Simulation summary

r2SCAN+rVV10 gives an unsupported (111) nanosheet comprising 5 cationic layers of c-HfO2 (Fm-3m) (in-plane lattice relaxed, with areas as cut, bare, held to its symmetry) (remark: this method missed its lab check; keeps its phase only while its symmetry is held) a bulk-referenced out-of-plane strain between cation planes 1 and 2 (labeled from the surface, two-face average) of 1.6 % and a bulk-referenced out-of-plane strain between cation planes 2 and 3 (labeled from the surface, two-face average) of 3.3 %.